DFT results

formula  case  theory  remark  interlayer binding energy per interface [meV Å⁻²]
WS2(bottom)/MoS2(middle)/WS2(top) trilayer in AbA CaC AcA registry  stacking order: bottom → top, anions: uppercase, in-plane lattices: strained to match  rev-vdW-DF2  not checked against measurements; this method probably binds layers somewhat too strongly  22.66